First-principles data

Task: estimate the DFT (PBEsol) result for a free-standing 2D crystal of germanium monoselenide (GeSe).
Answer: mean 2D Young's modulus 44.23 N/m

Task: estimate the DFT-LDA result for a free-standing 2D crystal of molybdenum ditelluride (MoTe₂).
Answer: mean 2D Young's modulus 88.97 N/m

Task: estimate the r2SCAN+D3(BJ)-ATM result for a free-standing 2D crystal of ZrSeTe (remark: doubtful: differences from other cells or methods may come from unequal k-meshes, smearings or other settings).
Answer: mean 2D Young's modulus 55.60 N/m

Q: What does DFT (PBE) give for a sheet of InSe?
A: The mean 2D Young's modulus is 46.21 N/m.

Q: What does DFT (r2SCAN) give for a free-standing 2D crystal of titanium ditelluride (TiTe₂)?
A: The mean 2D Young's modulus is 47.20 N/m.

Task: estimate the DFT (PBE) result for a sheet of Al2SeS.
Answer: mean 2D Young's modulus 73.75 N/m

Q: What does PBE+D3 give for a free-standing 2D crystal of cadmium(II) iodide (CdI₂)?
A: The mean 2D Young's modulus is 26.05 N/m.

Q: What does DFT (PBEsol) give for a sheet of PtSe2?
A: The mean 2D Young's modulus is 68.50 N/m.

Task: estimate the DFT (PBE) result for a free-standing 2D crystal of germanium(IV) sulfide (GeS₂).
Answer: mean 2D Young's modulus 18.23 N/m

Q: What does PET-OMat-S (machine-learned potential) give for a free-standing 2D crystal of iron(II) chloride (FeCl₂)?
A: The mean 2D Young's modulus is 33.45 N/m.

Task: estimate the MACE-MPA-0+D3(BJ) (machine-learned potential) result for a sheet of ScSbSe2Te.
Answer: mean 2D Young's modulus 57.78 N/m

Q: What does DFT (PBEsol) give for a free-standing 2D crystal of MoSeTe?
A: The mean 2D Young's modulus is 100.8 N/m.

Task: estimate the PET-MAD-S 1.6 (machine-learned potential) result for a sheet of HfSe2.
Answer: mean 2D Young's modulus 62.62 N/m

Task: estimate the DFT (PBEsol) result for a free-standing 2D crystal of molybdenum diselenide (MoSe₂).
Answer: mean 2D Young's modulus 113.8 N/m

Task: estimate the DFT (PBE) result for a free-standing 2D crystal of tin(IV) sulfide (SnS₂).
Answer: mean 2D Young's modulus 65.93 N/m

Q: What does DFT (PBE) give for a free-standing 2D crystal of WMoTe₄?
A: The mean 2D Young's modulus is 82.96 N/m.

Q: What does PET-MAD-S 1.6 (machine-learned potential) give for a sheet of Sc2SeTe2?
A: The mean 2D Young's modulus is 73.19 N/m.

Task: estimate the DFT-LDA result for a free-standing 2D crystal of HfZrN₂Cl₂.
Answer: mean 2D Young's modulus 135.4 N/m

Task: estimate the DFT (PBEsol) result for a sheet of PbS.
Answer: mean 2D Young's modulus 54.99 N/m

Q: What does MACE-MPA-0 (machine-learned potential) give for a free-standing 2D crystal of hafnium ditelluride (HfTe₂)?
A: The mean 2D Young's modulus is 46.62 N/m.

Q: What does rSCAN give for a sheet of SnI2?
A: The mean 2D Young's modulus is 16.97 N/m.

Task: estimate the DFT-LDA result for a free-standing 2D crystal of MgH₂O₂.
Answer: mean 2D Young's modulus 67.65 N/m

Task: estimate the DFT (PBEsol) result for a sheet of Zn2PBr.
Answer: mean 2D Young's modulus 58.60 N/m

Q: What does MACE-MPA-0 (machine-learned potential) give for a sheet of AsSbSe2Te?
A: The mean 2D Young's modulus is 34.41 N/m.